Crystal, System, Method, Remark, Result
"H/Ge(110) surface, H-covered everywhere but the reaction site", "reaction GeH3* → GeH* + H2(g) (elimination from an adsorbed fragment; the group's H leaves with one of its own H atoms) at two bonded surface atoms (Ge-GeH3 and Ge-H), 1.36 nm² cell", transition-state theory on HSE06-D3(BJ)//r²SCAN+rVV10, not checked against measurements; a higher saddle may lie on the way; a lower path may exist; the surface rearranged as it relaxed, "log₁₀ of the first-order rate constant for barrier crossing at 300 °C, in s⁻¹ -1.5; log₁₀ of the first-order rate constant for barrier crossing at 400 °C, in s⁻¹ 0.7; log₁₀ of the first-order rate constant for barrier crossing at 500 °C, in s⁻¹ 2.4"
amorphous SiO2 with 2.1 OSiMe3 and 2.1 OH per nm², "etch step (*O)3Si(OH) + HF(g) + H2O(g) → (*O)2SiF(OH) + *OH + H2O(g) (HF breaking the Si-O back bond, with H2O as the proton's relay), at the Si that starts bonded to O at 1.60, O at 1.61, O at 1.62 and O at 1.65 Å, whose 1.61 Å bond breaks, 1.45 nm² cell", transition-state theory on HSE06-D3(BJ)//r²SCAN+rVV10 with a ωB97M-V cluster correction, r2SCAN+rVV10 missed its lab check on barriers; a higher saddle may lie on the way; a lower path may exist; one patch of a glass that a learned potential made; one site of one small amorphous model; the products lie above the transition state, log₁₀ of the surface reaction rate constant k (s⁻¹) from the adsorbed state at 25 °C -12.3; log₁₀ of the surface reaction rate constant k (s⁻¹) from the adsorbed state at 250 °C -1.3; log₁₀ of the surface reaction rate constant k (s⁻¹) from the adsorbed state at 600 °C 4.6
hydrogen-terminated Si(001)-2×1 surface, "reaction Ga(CH3)3(g) + H* → Ga(CH3)2* + CH4(g) (exchange with a surface group; the two bonds swap partners) at a surface Ge atom next to Si, 2.36 nm² cell", transition-state theory on HSE06-D3(BJ)//r²SCAN+rVV10 with a ωB97M-V cluster correction, not checked against measurements, "log10 k for the surface reaction of the adsorbed reactant (k in s⁻¹, 800 °C) 6.8; log10 k for the surface reaction of the adsorbed reactant (k in s⁻¹, 1000 °C) 7.6"
"AlN(10-10), with one NH2 on each top Al and one H on each top N", "reaction N-AlMeCl* + NH2 → N-AlCl(NH2)* + Me (ligand's substitution by a radical; following N-H* + AlMe2Cl → N-AlMeCl* + CH4; the grafted Al is bonded to one N and one NH2 of the surface), 0.93 nm² cell", transition-state theory on r²SCAN+rVV10, not checked against measurements, "log10 k for the surface reaction of the adsorbed reactant (k in s⁻¹, 300 °C) 2.0; log10 k for the surface reaction of the adsorbed reactant (k in s⁻¹, 400 °C) 3.2"
"hydroxylated bixbyite In2O3(111), with 3.4 bridging OH per nm²", "reaction OH* + tBuOH → OtBu* + H2O (surface group's replacement), 1.78 nm² cell", transition-state theory on r²SCAN+rVV10, not checked against measurements; the barrier may be largely the molecule's release from another site; the product isn't quite the equation's; the products lie above the transition state, "log10 k (s⁻¹) for barrier crossing from the adsorbed state, 100 °C 9.6; log10 k (s⁻¹) for barrier crossing from the adsorbed state, 200 °C 10.3; log10 k (s⁻¹) for barrier crossing from the adsorbed state, 300 °C 10.7; log10 k (s⁻¹) for barrier crossing from the adsorbed state, 400 °C 11.0"
GaAs(110) with one OH on each top Ga and one H on each top As, "etch step *Ga + *OH + HCl(g) → *Ga-Cl + H2O(g) (HCl turning OH into H2O), 1.35 nm² cell", transition-state theory on RPBE//r²SCAN+rVV10, "not checked against measurements; a higher saddle may lie on the way; the saddle covers only a later part of the step; the surface is metastable, as it has a lower form", "log10 of the rate constant for crossing the barrier from the initial state, in s⁻¹, at 25 °C 8.1; log10 of the rate constant for crossing the barrier from the initial state, in s⁻¹, at 250 °C 10.1"
(10-10) surface of β-Si3N4 terminated by NH2 (4.5 nm⁻²) and NH (4.5 nm⁻²), "etch step (*N)3SiF + HCl(g) → (*N)2SiClF + *NH (HCl breaking the Si-N back bond), 1.32 nm² cell", transition-state theory on HSE06-D3(BJ)//r²SCAN+rVV10 with a ωB97M-V cluster correction, r2SCAN+rVV10 missed its lab check on barriers; a higher saddle may lie on the way; a proton is already shared or passed in the adsorbed state, log₁₀ of the surface reaction rate constant k (s⁻¹) from the adsorbed state at 25 °C -24.5; log₁₀ of the surface reaction rate constant k (s⁻¹) from the adsorbed state at 250 °C -8.6; log₁₀ of the surface reaction rate constant k (s⁻¹) from the adsorbed state at 600 °C -0.1
(2×1) dimer reconstruction of silicon (100) bearing one chemisorbed hydrogen atom on each dimer atom, "reaction Si-H* + Pt(acac)2 → Si-Pt(acac)* + Hacac (ligand exchange on a hydrogen-ended surface), 1.18 nm² cell", transition-state theory on HSE06-D3(BJ)//r²SCAN+rVV10, not checked against measurements; a higher saddle may lie on the way; crowded by its periodic images, "log10 k for the surface reaction of the adsorbed reactant (k in s⁻¹, 100 °C) -3.2; log10 k for the surface reaction of the adsorbed reactant (k in s⁻¹, 200 °C) 0.2; log10 k for the surface reaction of the adsorbed reactant (k in s⁻¹, 300 °C) 2.4; log10 k for the surface reaction of the adsorbed reactant (k in s⁻¹, 400 °C) 3.9"
bare W(110) facet, "reaction NMe2* → MeN=CH2* + H* (ligand's decomposition on a metal; following HNMe2 → NMe2* + H), 1.13 nm² cell", transition-state theory on r²SCAN+rVV10, -, "log₁₀ of the first-order rate constant for barrier crossing at 100 °C, in s⁻¹ 7.6; log₁₀ of the first-order rate constant for barrier crossing at 200 °C, in s⁻¹ 8.7; log₁₀ of the first-order rate constant for barrier crossing at 300 °C, in s⁻¹ 9.4; log₁₀ of the first-order rate constant for barrier crossing at 400 °C, in s⁻¹ 9.9"
GaN(10-10) surface without adsorbates, "reaction NH3(g) → NH2* + H* (dissociative adsorption; NH2 goes to the Sc atom and H to the N atom) at two bonded surface atoms (bare Sc and bare N), 1.32 nm² cell", transition-state theory on HSE06-D3(BJ)//r²SCAN+rVV10, r2SCAN+rVV10 missed its lab check on barriers, "log10 k (s⁻¹) for barrier crossing from the adsorbed state, 700 °C 10.0; log10 k (s⁻¹) for barrier crossing from the adsorbed state, 900 °C 10.5; log10 k (s⁻¹) for barrier crossing from the adsorbed state, 1100 °C 10.9"
hydroxylated hexagonal La2O3(0001) surface with 10.0 OH/nm², "reaction O-AlMe2* + H2O → O-AlMe(OH)* + CH4 (co-reactant's ligand exchange; following O-H* + AlMe3 → O-AlMe2* + CH4; the grafted Al is bonded to one O and one OH of the surface), 1.20 nm² cell", transition-state theory on HSE06-D3(BJ)//r²SCAN+rVV10, r2SCAN+rVV10 missed its lab check on barriers; a higher saddle may lie on the way; the barrier may be largely the molecule's release from another site, "log10 k (s⁻¹) for barrier crossing from the adsorbed state, 400 °C 4.2"
otherwise clean GaSb(110), "reaction CH3* + H* → CH4(g) (recombinative desorption) at two top atoms that face each other across a trough (Ga-CH3 and Sb-H), 1.58 nm² cell", transition-state theory on HSE06-D3(BJ)//r²SCAN+rVV10, r2SCAN+rVV10 missed its lab check on barriers, "log₁₀ of the first-order rate constant for barrier crossing at 400 °C, in s⁻¹ 4.2; log₁₀ of the first-order rate constant for barrier crossing at 550 °C, in s⁻¹ 5.7; log₁₀ of the first-order rate constant for barrier crossing at 700 °C, in s⁻¹ 6.7"
Ta(110) + 0.8 Cl nm⁻² (terrace), "etch step *TaCl + *Cl → TaCl2(g) (the Ta is an adatom, and takes Cl from the terrace), 1.23 nm² cell", transition-state theory on rev-vdW-DF2//r²SCAN+rVV10, not checked against measurements; a higher saddle may lie on the way; its electronic state is in doubt; the products lie above the transition state, log10 of the barrier-crossing rate constant in s⁻¹ at 25 °C 8.4; log10 of the barrier-crossing rate constant in s⁻¹ at 250 °C 10.2; log10 of the barrier-crossing rate constant in s⁻¹ at 600 °C 11.1
clean InP(110) surface, "etch step *InCl2 + Cl2(g) → *InCl2-Cl + Cl (on 1 P), where Cl is shared with In (Cl2 splitting its Cl-Cl bond; once the site has reacted with 2 Cl2), 1.47 nm² cell", transition-state theory on rev-vdW-DF2//r²SCAN+rVV10, not checked against measurements; a barrierless path may exist; a higher saddle may lie on the way; a lower path may exist; the reference surface relaxed to a lower form; the saddle covers only a later part of the step, "log10 of the rate constant for crossing the barrier from the initial state, in s⁻¹, at 25 °C -1.3; log10 of the rate constant for crossing the barrier from the initial state, in s⁻¹, at 250 °C 4.6; log10 of the rate constant for crossing the barrier from the initial state, in s⁻¹, at 600 °C 7.7"
hydroxylated α-phase Al2O3(0001) at 15.3 bridging OH per nm², "reaction O-H* + WCl6 → O-WCl5* + HCl (first ligand exchange), 1.37 nm² cell", transition-state theory on HSE06-D3(BJ)//r²SCAN+rVV10, r2SCAN+rVV10 missed its lab check on barriers; a higher saddle may lie on the way; the saddle covers only a later part of the step, log₁₀(k/s⁻¹) from the initial state at 100 °C 10.9; log₁₀(k/s⁻¹) from the initial state at 200 °C 11.3; log₁₀(k/s⁻¹) from the initial state at 300 °C 11.6; log₁₀(k/s⁻¹) from the initial state at 400 °C 11.8
"β-Ga2O3(010), hydroxylated, terminal OH 5.8 nm⁻², bridging OH 5.8 nm⁻²", "reaction O-H* + Sn(OMe)4 → O-Sn(OMe)3* + MeOH (first ligand exchange), 1.37 nm² cell", transition-state theory on HSE06-D3(BJ)//r²SCAN+rVV10, r2SCAN+rVV10 missed its lab check on barriers; a higher saddle may lie on the way; other bonds change too; the products lie above the transition state, "log10 k (s⁻¹) for barrier crossing from the adsorbed state, 100 °C -5.0; log10 k (s⁻¹) for barrier crossing from the adsorbed state, 200 °C -1.1; log10 k (s⁻¹) for barrier crossing from the adsorbed state, 300 °C 1.4; log10 k (s⁻¹) for barrier crossing from the adsorbed state, 400 °C 3.2"
LaF3(0001), "ligand transfer F* + AlCl3 → Cl* + AlFCl2, which hands Cl to a top La atom (originally bonded to 9 F), 1.33 nm² cell", transition-state theory on HSE06-D3(BJ)//r²SCAN+rVV10, r2SCAN+rVV10 missed its lab check on barriers; a higher saddle may lie on the way; a lower path may exist; the products lie above the transition state, "log10 k (k in s⁻¹) at 150 °C, starting from the adsorbed state 1.6; log10 k (k in s⁻¹) at 250 °C, starting from the adsorbed state 3.6; log10 k (k in s⁻¹) at 350 °C, starting from the adsorbed state 4.9"
H-covered InN(000-1), "reaction GaH(g) + H* → GaH2* (insertion in a surface bond) at a surface N atom, H on three top atoms in four, 1.30 nm² cell", transition-state theory on HSE06-D3(BJ)//r²SCAN+rVV10, not checked against measurements, "log10 k (s⁻¹) for barrier crossing from the adsorbed state, 400 °C 3.2; log10 k (s⁻¹) for barrier crossing from the adsorbed state, 550 °C 5.0; log10 k (s⁻¹) for barrier crossing from the adsorbed state, 700 °C 6.2"
InAs(110) clean surface, "reaction ZnEt2 → ZnEt* + Et* (dissociative adsorption), 1.57 nm² cell", transition-state theory on r²SCAN+rVV10, this method missed its lab check on barriers, "log10 k (s⁻¹) for barrier crossing from the adsorbed state, 100 °C 7.8; log10 k (s⁻¹) for barrier crossing from the adsorbed state, 200 °C 8.8; log10 k (s⁻¹) for barrier crossing from the adsorbed state, 300 °C 9.4; log10 k (s⁻¹) for barrier crossing from the adsorbed state, 400 °C 9.8"
"amorphous Si2N2O with 1.7 NH2, 3.4 OH and 3.4 NH per nm²", "etch step (*N)(*O)2Si(NH2) + HF(g) + NH3(g) → (*O)2SiF(NH2) + *NH + NH3(g) (HF breaking the Si-N back bond, with NH3 as the proton's relay), at the Si that starts bonded to O at 1.63, O at 1.64, N at 1.71 and N at 1.72 Å, whose 1.72 Å bond breaks, 1.18 nm² cell", transition-state theory on RPBE//r²SCAN+rVV10, "r2SCAN+rVV10 missed its lab check on barriers; a higher saddle may lie on the way; a proton is already shared or passed in the adsorbed state; its edge-sharing tetrahedra may be unusually reactive; one patch of a glass that a learned potential made; one site of one small amorphous model; other bonds change too; the surface is metastable, as it has a lower form", log₁₀ of the surface reaction rate constant k (s⁻¹) from the adsorbed state at 25 °C -9.5; log₁₀ of the surface reaction rate constant k (s⁻¹) from the adsorbed state at 250 °C 0.4; log₁₀ of the surface reaction rate constant k (s⁻¹) from the adsorbed state at 600 °C 5.8
"hydroxylated monoclinic HfO2 (-111) with terminal OH, bridging OH and H2O densities of 2.3, 2.3 and 2.3 nm⁻² respectively", "reaction O-H* + AlMe2(OiPr) → O-AlMe(OiPr)* + CH4 (first ligand exchange), 1.31 nm² cell", transition-state theory on ωB97M-V//r²SCAN+rVV10, r2SCAN+rVV10 missed its lab check on barriers; other bonds change too, "log10 k (s⁻¹) for barrier crossing from the adsorbed state, 100 °C 2.2; log10 k (s⁻¹) for barrier crossing from the adsorbed state, 200 °C 4.4; log10 k (s⁻¹) for barrier crossing from the adsorbed state, 300 °C 5.8; log10 k (s⁻¹) for barrier crossing from the adsorbed state, 400 °C 6.8"
"hydroxylated monoclinic ZrO2 (-111) with terminal OH, bridging OH and H2O densities of 2.3, 2.3 and 2.3 nm⁻² respectively", "reaction O-H* + InMe3 → O-InMe2* + CH4 (first ligand exchange), 1.33 nm² cell", transition-state theory on r²SCAN+rVV10, this method missed its lab check on barriers; other bonds change too, "log10 k (s⁻¹) for barrier crossing from the adsorbed state, 100 °C 6.1; log10 k (s⁻¹) for barrier crossing from the adsorbed state, 200 °C 7.6; log10 k (s⁻¹) for barrier crossing from the adsorbed state, 300 °C 8.6; log10 k (s⁻¹) for barrier crossing from the adsorbed state, 400 °C 9.3"
InAs(110) surface without adsorbates, "reaction Bi (adatom) + As (top layer) → Bi (top layer) + As (adatom) (an adatom's exchange into the top layer), 1.57 nm² cell", transition-state theory on rev-vdW-DF2//r²SCAN+rVV10, not checked against measurements, "log₁₀ of the first-order rate constant for barrier crossing at 400 °C, in s⁻¹ 7.0; log₁₀ of the first-order rate constant for barrier crossing at 550 °C, in s⁻¹ 8.0; log₁₀ of the first-order rate constant for barrier crossing at 700 °C, in s⁻¹ 8.7"